Simulation summary

We ran GGA-PBEsol on the band of the antisymmetric C-H stretch of CH3 bonded to Al (2 modes per cell) at the reacting site after the step AlMe2* → AlMe* + Me* (earlier: AlMe3 monomer dissociates at its bond to Me) on clean a-InGaZnO4 (computational cell 1.2 nm² in area) (remark: not checked against measurements; one small patch, and a learned potential made the glass; the product may have lower forms; rough, from few k-points) and found that its infrared band strength per cell, summed over the two in-plane axes is 11 km/mol.